DFT results

gaseous SiMe(NMe2)3, name: tris(dimethylamino)(methyl)silane | ωB97M-V//ωB97X-D3(BJ) | N 2p AO contribution to the ionized MO (vertical ionization): 69 % | H 1s AO contribution to the ionized MO (vertical ionization): 17 % | C 2p AO contribution to the ionized MO (vertical ionization): 8 % | RMS radius of the orbital vacated by vertical ionization: 2.3 Å
gaseous AsCl2(NHtBu), name: (tert-butylamino)dichloroarsine | ωB97M-V//ωB97X-D3(BJ) | N 2p AO contribution to the ionized MO (vertical ionization): 66 % | Cl 3p AO contribution to the ionized MO (vertical ionization): 14 % | C 2p AO contribution to the ionized MO (vertical ionization): 12 % | RMS radius of the orbital vacated by vertical ionization: 1.8 Å
gaseous Hf(NH2)4, name: tetraamidohafnium | ωB97M-V//ωB97X-D3(BJ) | N 2p AO contribution to the ionized MO (vertical ionization): 94 % | Hf 5d AO contribution to the ionized MO (vertical ionization): 4 % | RMS radius of the orbital vacated by vertical ionization: 2.0 Å
gaseous Co(NH2)(chd), name: amido(1,3-cyclohexadiene)cobalt | ωB97M-V//ωB97X-D3(BJ) (remark: a ground state's spin is unsure; spin-contaminated) | N 2p AO contribution to the ionized MO (vertical ionization): 53 % | Co 3d AO contribution to the ionized MO (vertical ionization): 25 % | C 2p AO contribution to the ionized MO (vertical ionization): 17 % | RMS radius of the orbital vacated by vertical ionization: 1.8 Å
gaseous Sn(hmds)2, name: bis(bis(trimethylsilyl)amido)tin | ωB97M-V//ωB97X-D3(BJ) | N 2p AO contribution to the ionized MO (vertical ionization): 46 % | Sn 5s AO contribution to the ionized MO (vertical ionization): 18 % | Sn 5p AO contribution to the ionized MO (vertical ionization): 17 % | C 2p AO contribution to the ionized MO (vertical ionization): 10 % | RMS radius of the orbital vacated by vertical ionization: 2.5 Å
gaseous SiH2(NH2)2, name: diaminosilane | ωB97M-V//ωB97X-D3(BJ) | N 2p AO contribution to the ionized MO (vertical ionization): 73 % | H 1s AO contribution to the ionized MO (vertical ionization): 21 % | RMS radius of the orbital vacated by vertical ionization: 1.8 Å
gaseous Hdmap, name: 1-dimethylamino-2-propanol | ωB97M-V//ωB97X-D3(BJ) | N 2p AO contribution to the ionized MO (vertical ionization): 64 % | H 1s AO contribution to the ionized MO (vertical ionization): 22 % | C 2p AO contribution to the ionized MO (vertical ionization): 6 % | RMS radius of the orbital vacated by vertical ionization: 1.6 Å
gaseous GaMe2(NEt2), name: (diethylamido)dimethylgallium | ωB97M-V//ωB97X-D3(BJ) | N 2p AO contribution to the ionized MO (vertical ionization): 71 % | C 2p AO contribution to the ionized MO (vertical ionization): 11 % | H 1s AO contribution to the ionized MO (vertical ionization): 8 % | Ga 4p AO contribution to the ionized MO (vertical ionization): 6 % | RMS radius of the orbital vacated by vertical ionization: 1.6 Å